compound, space group, theory, result
NiTi₂S₄, No. 12, r2SCAN, maximum local magnetic moment 0.85 μ_B; spontaneous magnetization 0.02 T; magnitude of the spin polarisation P at the Fermi energy 55 %
OsGa2Sn, P42/mnm, PBEsol, calculated density 9.90 g/cm3; N(EF) 0.20 per eV per atom
ThHf₃O₈, No. 111, r2SCAN, formation energy -3.80 eV atom⁻¹
La₇Al, No. 187, r2SCAN, calculated density 6.19 g/cm3; cohesive energy per atom 3.95 eV atom⁻¹; N(EF) 1.529 per eV per atom
ilmenite-type CaPbO₃, No. 148, r2SCAN, net magnetization 0.00 μ_B/atom
Cs₈Ta₇SbF₄₈, No. 146, r2SCAN, high-frequency dielectric constant ε∞ 2.05; lowest optical phonon frequency ω_opt(Γ) 14 cm-1; highest phonon frequency at Γ with the non-analytical term correction 688 cm-1
TlBrF₄, No. 14, r2SCAN+rVV10, Br EFG Vzz 167.00 10²¹ V/m²; ηQ(Br) 0.01; nuclear quadrupole resonance frequency of ⁷⁹Br 623.29 MHz; ⁷⁹Br nuclear quadrupole coupling constant 1246.57 MHz
LiCuF₄, No. 65, r2SCAN, maximum local magnetic moment 1.21 μ_B; spontaneous magnetization 0.00 T; energy gain of the FM state over the most stable alternative spin configuration -9 meV per magnetic atom
Na₂Li₃Cu₂Ge₂, No. 164, PBE, net magnetization 0.00 μ_B/atom
TaCuGa, No. 63, r2SCAN, formation energy -0.26 eV atom⁻¹
CuZnGeSi2As5, Cm, HSE06, average volume per atom 21.5 Å^3/atom
ordered NaIn₀.₅Al₀.₅Te₂, No. 121, r2SCAN+rVV10, formation energy -0.77 eV atom⁻¹